Simulation summary

ωB97M-V/SMD//B3LYP-D4 predicts that Si–N bond scission by aqueous HF/CH3COOH in the SiN_x model cluster SiF3-NHSiH3 (3 additional explicit water molecules, 1 M preassociated etchant, associative pathway) (remark: this method missed its lab check) has a relative Gibbs energy of intermediate 3 (adduct, 25 °C, separated reactants = 0) of -57.7 kJ/mol, a Gibbs free energy of TS4 (Si–N cleavage and H transfer) relative to the separated reactants at 25 °C of -14.9 kJ/mol and a Gibbs free energy of the product complex relative to the separated reactants at 25 °C of -63.9 kJ/mol.